monoclinic ordered Cs0.5Li0.5Cl (space group C2/c) by r2SCAN+rVV10 -> √⟨u_a²⟩ of Cs at 298 K 0.177 Å, RMS atomic displacement (Cs, b axis, 298 K) 0.176 Å, rms displacement of Cs along c at 298 K 0.158 Å, √⟨u_a²⟩ of Li at 298 K 0.162 Å, RMS atomic displacement (Li, b axis, 298 K) 0.173 Å, rms displacement of Li along c at 298 K 0.149 Å